Calculated properties

| Formula | Method | Remark | Result |
|---|---|---|---|
| platinum disulfide (0001) grown on RbSmO2(0001) | r²SCAN+rVV10 | - | work of separation 0.40 J/m²; shortest distance across 3.49 Å; interface dipole 3.41 eV |
| tungsten mononitride (0001) grown on Ba3As2O8(0001) | r²SCAN+rVV10 | this method failed a lab check: work of separation | work of separation 0.85 J/m² |